[PBEsol] In5AlN4Sb2 (Pmm2): density of states within about 0.4 eV of the Fermi energy = 0.196 states/eV per atom
[PBEsol] Ti8C2N3 (C2/m): density of states within about 0.4 eV of the Fermi energy = 0.503 states/eV per atom